| compound | space group | case | functional | remark | substitution energy [eV] |
|---|---|---|---|---|---|
| SnSi3 (tin silicide) | C2/m, No. 12 | substitutional aluminum on the tin site, substitution level 1/8 | PET-OMAD-S (machine-learned potential) | - | -0.13 |
| GaIn2AsSb2 | P3m1, No. 156 | substitutional aluminum on the indium site (next to 3 As and 1 Sb), substitution level 1/8 | PBE | - | -0.12 |
| carbon | Fmmm, No. 69 | substitutional nitrogen, substitution level 1/64 | rVV10 | doubtful | 0.83 |
| GeSi15 | Amm2, No. 38 | substitutional phosphorus on the silicon site (site 4 of 8), substitution level 1/30 | r²SCAN | doubtful: it includes the strain energy of another functional's geometry | 0.25 |
| caesium tetrafluorobromate | C2/m, No. 12 | substitutional selenium on the bromine site (site 2 of 2), substitution level 1/4 | revPBE | doubtful: it includes the strain energy of another functional's geometry | -1.30 |
| AlInAsSb | R3m, No. 160 | substitutional germanium on the aluminum site, substitution level 1/7 | PET-OMAD-S (machine-learned potential) | - | 1.14 |
| Si4Ge3Sn | R3m, No. 160 | substitutional gallium on the tin site, substitution level 1/4 | optB88-vdW | doubtful: it includes the strain energy of another functional's geometry | -0.34 |
| CrWS2Se2 | P3m1, No. 156 | substitutional arsenic on the sulfur site (next to 3 Cr), doped at 1 in 8, biaxially strained by -2% in the (0001) plane | PBE+D3(BJ) | - | 1.57 |
| Mg2SnSe3 (magnesium tin selenide) | Immm, No. 71 | substitutional gallium on the tin site, substitution level 1/5 | r²SCAN | - | 0.01 |
| pyrochlore cadmium pyrotantalate | - | substitutional thallium on the cadmium site, substitution level 1/8 | SevenNet-l3i5 (machine-learned potential) | - | 0.87 |
| LiInAsCl | R3m | I substituting for Cl, 1 in 7 | PBEsol+D3(BJ) | doubtful: it includes the strain energy of another functional's geometry | 0.54 |
| Ge11Si | P1 | Sb substituting for Ge (site 3 of 11), 1 in 22 | PET-MAD-S 1.6 (machine-learned potential) | - | 0.71 |
| CdInAlO4 (cadmium indium aluminum oxide) | Imma, No. 74 | substitutional copper on the cadmium site, substitution level 1/4 | PBE | - | 1.88 |
| Si3CGe2 | Cm | B substituting for C (site 1 of 2), 1 in 6 | PBEsol | - | -0.61 |
| cesium aluminate | I41/amd, No. 141 | substitutional silicon on the aluminum site, doped at 1 in 8, biaxially strained by -1% in the (001) plane | PET-OMat-S (machine-learned potential) | - | 0.81 |
| silver nitrite | Imm2, No. 44 | substitutional sulfur on the nitrogen site, substitution level 1/8 | r2SCAN+D3(BJ) | - | -1.79 |